Computed values

| crystal | symmetry | theory | result | experiment |
|---|---|---|---|---|
| MgRbSb | P6$_3$/mmc, No. 194 | r2SCAN+rVV10 | ρ 3.48 g cm⁻³; cohesive energy 2.42 eV atom⁻¹ | - |
| CIY | C2/m, No. 12 | r2SCAN+rVV10 | ρ 5.14 g cm⁻³; energy relative to competing phases -20 meV/atom; cohesive energy 5.56 eV atom⁻¹; DOS at E$_F$ 0.33 per eV per atom | - |
| BCNb$_2$ | Cmcm, No. 63 | DFT-PBE | ρ 7.49 g cm⁻³; energy relative to competing phases 29 meV/atom; cohesive energy 7.69 eV atom⁻¹; DOS at E$_F$ 0.36 per eV per atom | - |
| Mg$_{13}$O$_{36}$Te$_6$Zn$_5$ | P1, No. 1 | DFT (r2SCAN) | ρ 4.96 g cm⁻³; energy relative to competing phases 12 meV/atom; cohesive energy 4.51 eV atom⁻¹ | - |
| ordered Na$_{0.25}$Li$_{0.75}$BO$_2$ | P1, No. 1 | DFT (r2SCAN) | ρ 2.18 g cm⁻³; energy relative to competing phases 41 meV/atom; cohesive energy 5.82 eV atom⁻¹ | - |
| O$_3$RaTh | P4/mbm, No. 127 | DFT (r2SCAN) | ρ 8.83 g cm⁻³; energy relative to competing phases 15 meV/atom; cohesive energy 6.74 eV atom⁻¹ | - |
| rhombohedral antimony triiodide | - | r2SCAN+rVV10 | ρ 5.07 g cm⁻³; energy relative to competing phases -128 meV/atom; cohesive energy 2.16 eV atom⁻¹ | density = 4.917 g/cm³ (hexagonal, 290 K), cohesive energy = 1.73 eV per atom (heats of formation) |
| F$_{12}$Hg$_3$Sb$_2$ | P-1, No. 2 | r2SCAN+D4 | ρ 5.62 g cm⁻³ | - |
| AlHgS$_2$ | P-1, No. 2 | r2SCAN+rVV10 | ρ 5.28 g cm⁻³; energy relative to competing phases 26 meV/atom; cohesive energy 3.50 eV atom⁻¹ | - |
| BeRuTh | P-6m2, No. 187 | r2SCAN+rVV10 | ρ 10.27 g cm⁻³; energy relative to competing phases 121 meV/atom; cohesive energy 5.98 eV atom⁻¹; DOS at E$_F$ 0.34 per eV per atom | - |
| C$_2$I$_8$Y$_5$ | C2/m, No. 12 | r2SCAN+rVV10 | ρ 5.19 g cm⁻³; energy relative to competing phases 41 meV/atom; cohesive energy 4.61 eV atom⁻¹; DOS at E$_F$ 0.21 per eV per atom | - |
| Br$_2$PdSe | P-1, No. 2 | r2SCAN+rVV10 | ρ 5.64 g cm⁻³; energy relative to competing phases 8 meV/atom; cohesive energy 2.87 eV atom⁻¹ | - |